Computed values

## intermetallic HfPt [P4/nmm]
WC results
density of states within about 0.2 eV of the Fermi level: 0.772 states/eV per atom
mean Fermi velocity: 3.940 10⁵ m/s

## cadmium hafnium nitride CdHf3N4 [Pm-3m]
PBEsol results
density of states within about 0.2 eV of the Fermi level: 0.160 states/eV per atom
shear modulus (Hill average): 146.6 GPa
Young's modulus (Hill average): 368.7 GPa
elastic constant C11: 491.7 GPa
elastic constant C12: 133.7 GPa
elastic constant C44: 128.3 GPa